Calculated properties

compound  method  remark  thermochemical threshold energy at 0 K [eV]
electron-induced heterolytic dissociation ReO2(NH2) → ReO2⁻ + NH2⁺ in the gas phase  r2SCAN-D4//ωB97X-D3(BJ)  not checked against measurements  13.39